{"formula": "clean AlN(10-10)", "case": "reaction SiH2Cl2(g) → SiH2Cl* + Cl* (dissociative adsorption; SiH2Cl goes to the N atom and Cl to the Al atom) at two bonded surface atoms (bare Al and bare N), 1.23 nm² cell", "xc": "r2SCAN+rVV10", "remark": "the path is probably at a poor site", "length of the new Si-N bond in the product [Å]": 1.72, "length of the new Cl-Al bond in the product [Å]": 2.15}
{"formula": "SiO2(101) (α-cristobalite, 4.9 single silanols/nm²)", "case": "reaction O-SiH2(SiH3)* + NH3 → O-SiH2(NH2)* + SiH4 (co-reactant's ligand exchange; following O-H* + Si3H8 → O-SiH2(SiH3)* + SiH4; the grafted Si is bonded to one O of the surface), cell area 1.63 nm²", "xc": "r2SCAN+rVV10", "length of the new Si-N bond in the product [Å]": 1.69}